First-principles data

At the r²SCAN level, Si: silicon with 2 B added and 1 Si removed, structure c02dc7 shows an E_rel (start = 0) of -0.81 eV.
At the PBEsol level, HfO2: polar orthorhombic HfO2 with 1 O, 1 Y and 2 H added, and 1 Hf removed, in charge state +1, structure 3b2c73 shows an E_rel (start = 0) of -0.38 eV.
According to r²SCAN, In2O3: In2O3 with 1 N and 2 H added, in charge state −1, structure 7d0199 has an E_rel (start = 0) of -1.86 eV.
At the PBEsol level, ZrO2: monoclinic ZrO2 with 1 C and 2 Si added, and 2 Zr removed, structure 25587a shows an E_rel (start = 0) of -1.03 eV.